According to r²SCAN+rVV10, an antiparallel bilayer of CdI2-type ZnBr2 on PtSe2 sliding from AbC AcB to AbC BaC stacking (sites lettered from the bottom, anions in capitals, strained to a common lattice) (remark: not checked against measurements) has an interlayer sliding energy barrier Eb from AbC BaC stacking order of 14.93 meV per unit cell, a ΔEb/A for sliding out of AbC BaC stacking of 1.259 meV/Å² and an interlayer sliding energy barrier Eb from AbC AcB stacking order of 10.72 meV per unit cell.

At the rev-vdW-DF2 level, the AcBbA BcCaB to AcBbA CaAbC sliding transition in a bilayer of α-In₂Se₃-type In₂S₃ with the fourfold sides facing (+4% equibiaxial strain, bottom-up stacking notation, uppercase anions) (remark: not checked against measurements; this method probably binds layers somewhat too strongly; a change to the β form may be easier than sliding) shows a barrier to relative in-plane translation of the layers of 27.98 meV per unit cell and an activation energy per unit area for layer sliding of 1.974 meV/Å².

According to r²SCAN+rVV10, a parallel bilayer of GaSe-type AlSe on PtSe2 sliding from AbC AbbA to AbC BccB stacking (sites lettered from the bottom, anions in capitals, strained to a common lattice) (remark: not checked against measurements) has an activation energy for interlayer sliding from AbC BccB stacking of 15.15 meV per unit cell, a sliding barrier per area (out of AbC BccB stacking) of 1.268 meV/Å², a sliding barrier out of AbC AbbA stacking of 13.30 meV per unit cell and a peak interlayer shear stress (out of AbC BccB stacking) of 278 MPa.

According to optB86b-vdW, WSSe bilayer sliding from AbA BcB to AbA CaC stacking, lower layer Se-W-S and upper layer S-W-Se from the bottom (2 GPa out-of-plane compression, bottom-to-top site notation, anions capitalized) (remark: not checked against measurements; sensitive to the choice of valence shells) has a barrier to relative in-plane translation of the layers of 28.06 meV per unit cell, an activation energy per unit area for layer sliding of 3.103 meV/Å² and a critical shear stress for interlayer sliding of 837 MPa.